crystal, symmetry, case, method, remark, result, expt.
AgIn₂SbS₂, #119, -, PBEsol, -, "average κL at 300 K 1.558 W m-1 K-1; basal-plane (⊥ c) lattice thermal conductivity at T = 300 K 1.931 W m-1 K-1; isotopically pure lattice thermal conductivity κ_pure at 300 K, averaged over x, y and z 1.560 W m-1 K-1; min. optical phonon freq. at Γ (imag. as negative) 32.36 cm^-1", -
2H-BaNiO3, P63/mmc, -1.5% biaxial strain in the (10-10) plane, MACE-MPA-0 (machine-learned potential), -, strain-induced change in total energy 4.162 meV/atom; ⟨σ∥⟩ (tension positive) -3.271 GPa, -
ScZrCu2Ga2, P-6m2, on the lattice of YZrCu2Ga2, r²SCAN, -, mean NN distance 2.612 Å; mean distance between the scandium site and the 14 closest atoms 3.123 Å, -
AlZn₃, #166, -, HISS, -, cell volume per atom 16 Å3/atom, -
Fr₂Ag₃Cl₅, #12, -, r²SCAN, -, formation energy -1.3 eV atom⁻¹, -
NiCu₄, #87, +2.4% biaxial (001) strain at constant perpendicular cell length, EAM (force field), -, min. optical phonon freq. at Γ (imag. as negative) 142.1 cm^-1, -
SrCaBi₂O₆, #146, -, PBEsol, -, εs 20, -
In₃GaAlSb₅, #160, -, optB86b-vdW, -, theoretical band gap Eg 0.0 eV, -
Ba₄P₂S, #64, -, HISS+SOC, -, harmonic mean of the directional hole effective masses 0.637 m0; maximum zone-centre phonon frequency ω_max of the modelled cell 296.3 cm^-1, -
BaCa3Zn2, P4mm, on the lattice of BaSr3Zn2, r²SCAN, -, min. optical phonon freq. at Γ (imag. as negative) 32.74 cm^-1, -
full-Heusler NbRu₂Ga, -, -, PBEsol, -, min. optical phonon freq. at Γ (imag. as negative) 190.5 cm^-1, -
SnPbSi, #156, -, HSE06, without LO-TO splitting, highest optical phonon frequency at Γ 436 cm^-1, -
SrC₂, #12, at the lattice parameters of CaC₂, HSEsol, -, theoretical band gap Eg 3.1 eV, -
CdAt₃, #5, -, LDA, without LO-TO splitting, highest optical phonon frequency at Γ 144 cm^-1, -
Ba₂Lu₂O₅, #123, biaxially strained by +1.5% in the (001) plane, r²SCAN, -, cell length a 4.372 Å; c-axis length 8.224 Å; volumetric mass density 7.444 g/cm^3; mean NN distance 2.317 Å; shortest center-to-vertex distance in the Ba coordination polyhedron 2.809 Å; longest Ba bond length in the first coordination shell 3.208 Å, -
Mo₃Ni, #223, -, PBEsol, -, bulk resistivity at room temperature 50 micro-ohm cm, -
SnSiC, #44, at the lattice parameters of GeSiC, HSE06, -, theoretical band gap Eg 0.0 eV, -
Si2GeSn, P3m1, -, r²SCAN, -, cell length a 4.055 Å; c-axis length 6.760 Å; volumetric mass density 4.269 g/cm^3; mean NN distance 2.454 Å; shortest center-to-vertex distance in the Ge coordination polyhedron 2.405 Å; longest Ge bond length in the first coordination shell 2.561 Å, -
rock-salt PbSe, #225, under +2.25% shear between [110] and [001], r²SCAN+rVV10, without LO-TO splitting, highest optical phonon frequency at Γ 49 cm^-1, unstrained PbSe (Fm-3m): zone-centre TO phonon = 44 cm⁻¹ (300 K)
AlBNP, P3m1, -, mBJ, -, theoretical minimum direct band gap 2.330 eV, -
BaAs₂B₂O₇, #155, -, r²SCAN+D3(BJ)-ATM, -, cell volume per atom 13 Å3/atom, -
In₄NSb₃, #25, -, GAM, -, cell volume per atom 32 Å3/atom, -
Mg₃ZrTi₂N₆, #12, -, r²SCAN-L, doubtful, electron effective mass m* 0.45 m0, -
ordered In₀.₅Al₀.₅N, #156, biaxially strained by -0.5% in the (112̄0) plane, HSE06, -, theoretical band gap Eg 2.1 eV, "In0.5Al0.5N (alloy, wurtzite, P63mc): optical gap = 2.56 eV (film, sputtered on sapphire, degenerate n-type 10^20-10^21 cm-3, Burstein-Moss shifted)"